Computed values

Within harmonic transition-state theory on RPBE//rev-vdW-DF2, the reaction SiCl2* → SiCl* + Cl* on Ru(0001) precovered with 15.7 Si per nm² (1.02 nm² cell) (remark: the layer is metastable) is found to have a log10 of the forward rate coefficient in s⁻¹ at 200 °C of 8.5, a log10 of the forward rate coefficient in s⁻¹ at 300 °C of 9.1, a log10 of the forward rate coefficient in s⁻¹ at 400 °C of 9.6, a log₁₀(k_−1/s⁻¹), reverse step, per site with θ = 1 for each reacting adsorbate, T = 300 °C of 8.8 and a log₁₀ of the surface reaction probability per collision from the gas phase at 300 °C of 0.0.
Within harmonic transition-state theory on rev-vdW-DF2, the surface reaction NH3_ads → NH2_ads + H_ads on Mo(110) with 3.6 × 10¹⁴ cm⁻² of preadsorbed Br (surface cell area 1.12 nm²) (remark: this method missed its lab check on clean surfaces' barriers) is found to have a log10 of the forward rate coefficient in s⁻¹ at 200 °C of 6.4, a log10 of the forward rate coefficient in s⁻¹ at 300 °C of 7.5, a log10 of the forward rate coefficient in s⁻¹ at 400 °C of 8.2 and a log₁₀(k_−1/s⁻¹), reverse step, per site with θ = 1 for each reacting adsorbate, T = 300 °C of 0.2.